| Compound | Symmetry | Theory | Bulk elastic modulus [GPa] |
|---|---|---|---|
| Al2Ni5Co | I4/mmm | r2SCAN | 196 |